zircon-type ZrSiO₄, Ba_Zr defect
functional: r2SCAN with HSE06 band edges + a polaron self-interaction correction
remark: may be too deep; the host's gap may be too narrow
(-1/-2) thermodynamic transition level above the valence band edge: 1.57 eV
(-1/-2) thermodynamic transition level below the conduction band edge: 4.87 eV

carbon on the oxygen site with added hydrogen near the interface of a-Al₂O₃ on a-InGaZnO₄, in the amorphous InGaZnO₄, 0.1 Å away from interface 2
functional: DFT-HSE06
remark: one site in one model; its depth differs with its charge; this method missed its lab check
isotropic C1̄3 HFC of the atom with the most spin, q = 0: 43.3 MHz

cubic gallium antimonide GaSb in F4̄3m, no. 216, [100] tensile test at a constant confining pressure of 4 GPa, other stresses relaxed, stress and strain measured from the hydrostatically compressed state
functional: DFT-r2SCAN
length of the most stretched Ga–Sb bond at 0% tensile strain: 2.600 angstrom
length of the most stretched Ga–Sb bond at 1% tensile strain: 2.603 angstrom
length of the most stretched Ga–Sb bond at 2.5% tensile strain: 2.608 angstrom
length of the most stretched Ga–Sb bond at 5% tensile strain: 2.617 angstrom
length of the most stretched Ga–Sb bond at 7.5% tensile strain: 2.629 angstrom
length of the most stretched Ga–Sb bond at 10% tensile strain: 2.642 angstrom

the reaction Ru(Me-amd)2(CO)2* + H* → Ru(Me-amd)(CO)2* + HMe-amd* on Ru/Si-terminated CsCl-type RuSi(110), HMe-amd: N,N'-dimethylacetamidine, Me-amd: N,N'-dimethylacetamidinate
functional: harmonic transition-state theory on rev-vdW-DF2
remark: this method missed its lab check on barriers; the saddle is only one stage's, and another may be higher; the barrier may be far too high, as the path may not begin at the reactant's lowest pose; DFT didn't follow the whole path
300 °C forward rate constant per site at unit coverages, log10(k/s⁻¹): 8.7
400 °C forward rate constant per site at unit coverages, log10(k/s⁻¹): 9.5

Ru(tmm)(CO)3 adsorbed on Ru(0001) precovered with 7.5 CO per nm², 1.59 nm² cell, tmm: trimethylenemethane
functional: optB88-vdW//rev-vdW-DF2
remark: the same calculation in rev-vdW-DF2 missed its lab check on clean surfaces; an adsorbed state may be short-lived
ΔE_ads relative to the clean surface (positive = weaker adsorption): 0.89 eV

product complex of the gas-phase ligand exchange Ir(acac)3 + BH3 → IrH(acac)2 + BH2OC(CH3)(CHC(CH3)(O)), singlet; acac: acetylacetonate
functional: ωB97X-D3(BJ)
ΔS with respect to the free reactants at 298 K and 1 bar: -137.6 J/(mol K)
net charge of the first reactant fragment from Hirshfeld population analysis: 0.16 e

wurtzite AlN in P6₃mc, no. 186, Li_Al–S_N pair, charge +2, spin 3/2, about C3v symmetry, nucleus: S with 3 Al at 2.27 Å and 1 Li at 2.30 Å, part of the defect, 2.98 Å from the atom with the most spin
functional: PBEsol on HSE06 geometries
remark: the ground state is unsure; the isotropic part lacks core polarization
A_iso(³³S): 23.1 MHz
dipolar part T of the ³³S hyperfine tensor (A∥ = A_iso + 2T): 3.22 MHz

Zn in place of one Mo atom 2.3 Å below the Mo/Si-terminated tetragonal MoSi2(110) surface
functional: rev-vdW-DF2
remark: this method missed its lab check on pure metals
ΔE_sub (Zn from Zn(s), Mo to Mo(s)): 3.30 eV
E_segr from a like site at 4.6 Å depth to this site (negative if exothermic): -0.32 eV

hydroxylated hexagonal La₂O₃(0001) surface at a coverage of 10.0 OH nm⁻², N atom (bonded to 2 C, and to La of the surface) of intact adsorbed pyridine, adsorbate coverage of 0.83 per nm²
functional: r2SCAN on r2SCAN+rVV10 geometries
remark: one of several forms of this termination; the surface is metastable, as it has a lower form; a little less sure, as it converged slowly
Bader atomic charge q(N) in the core-hole final state, hole charge counted: -1.18 e
number of electrons gained by the adsorbate on core-hole formation from Bader analysis, which overestimates the charge transfer: 0.14

(111) face of bare nickel, ordered monolayer of C6H6O (R-OH → RO* + ½ H2, R = phenyl), surface density 4.81 molecules per nm², 2 in each cell
functional: rev-vdW-DF2
remark: not checked against measurements
grafting energy per molecule from the vapour onto the ungrafted surface (favourable when negative): -0.81 eV
grafting energy per unit area from the vapour onto the ungrafted surface (negative = favourable): -3.9 eV/nm²
surface work function prior to functionalisation: 5.37 eV

Ga-adatom-stabilized clean GaN(0001̄)-(2×2) surface, neutral P atom on N's site, surface supercell of 1.05 nm²
functional: rev-vdW-DF2//r2SCAN+rVV10
remark: r2SCAN+rVV10 missed its lab check
segregation energy E(adatom-bearing top-layer site) − E(atomic layer 5): -1.64 eV
energy change on moving the solute from the fifth atomic layer to a threefold top-layer site (negative if favourable): -1.54 eV
total-energy difference E_3 − E_5 for segregation from the fifth to the third atomic layer: -1.28 eV

W_Al defect in the topmost plane of the Al-terminated (100) surface of NiAl
functional: rev-vdW-DF2
height of W relative to the top atomic plane of the clean surface: 0.18 angstrom
off-center displacement of W: 0.18 angstrom
shortest W–Ni distance: 2.58 angstrom
shortest W–Al distance: 2.74 angstrom
Bader charge on W: -0.43 e
maximum relaxation distance of any host atom: 0.18 angstrom

rutile SnO2 in P42/mnm, Hg on Sn's site, in its lowest form at each charge
functional: DFT-r2SCAN
remark: one charge would lose its carrier to a band; not checked against measurements
(+1/0) thermodynamic transition level above the valence band edge: -0.02 eV
pressure coefficient of the energy separation from the VBM up to the (+1/0) level: 21 meV/GPa
d[E_C − ε(+1/0)]/dP: 33 meV/GPa

clean (111) surface of aluminum, band of the Mo-F stretch of F bonded to Al and Mo (the 3rd highest in wavenumber of 3 such; one mode per cell) at the reacting site after the step MoF6 → MoF5* + F*, simulation cell of 1.1 nm²
functional: rev-vdW-DF2
remark: the product may have lower forms
average interatomic distance in the bonds that stretch: 2.181 angstrom

bare Ge(100), with buckled dimers (p(2×2)), N atom (in C8H24N4Ta; bonded to 2 C and Ta; N-C 1.45 to 1.46 Å, N-Ta 1.97 Å) of reacted Ta(NMe2)5 (split into C8H24N4Ta (on Ge) and C2H6N (on Ge)), coverage 0.78 per nm²
functional: PBEsol ΔSCF on r2SCAN+rVV10 geometries
remark: not checked against measurements; other products may be lower
ΔBE(N 1s) referenced to N with 2 C neighbors and one Ta neighbor in gaseous Ta(NMe2)5, 5-atom average: 0.63 eV

non-crystalline InGaZnO₄ formed by cooling at 3 kelvin per picosecond, In atom (bonded to 5 O; 2.62 Å from the defect) (the lower in shift of 2 such) at interstitial H (charge +1; as a hydroxyl; nearest metals In at 2.6 Å, In at 2.6 Å, In at 2.6 Å, Zn at 2.7 Å and Zn at 3.0 Å)
functional: DFT-r2SCAN
remark: not checked against measurements; a learned potential made the glass; without the cell's charged background, about 0.2 eV higher per unit of positive charge; with the core hole its sign may differ
initial-state In 1s binding energy relative to the average for indium in the defect-free film: 0.35 eV
initial-state In 1s core-level binding energy shift relative to the same atom in the defect-free structure: 0.15 eV